DFT results

In4AlP2As3 (Cm), (010) surface, 4.2 Å film by DFT (r2SCAN) => γ_surf 0.55 J/m2
Hf2Zr3C5 (C2/m), (100)-oriented surface, 19.0 Å film by hybrid DFT (HSE06) (remark: doubtful: it includes the strain energy of another functional's geometry) => γ_surf 4.07 J/m2